## GdYAs2 [R-3m]
PET-OMat-S (machine-learned potential) results
polycrystalline shear modulus in the Voigt-Reuss-Hill approximation: 44.04 GPa
VRH-averaged elastic modulus E: 109.2 GPa
elastic stiffness c11: 125.1 GPa
elastic stiffness c12: 35.37 GPa
elastic stiffness c13: 48.86 GPa
elastic stiffness c33: 112.5 GPa

## Zn2SeTe [R3m], +0.5% biaxial strain in the (0001) plane
DFT-LDA results
lowest q = 0 optical phonon frequency ν_opt (minus sign if imaginary): 43.07 cm-1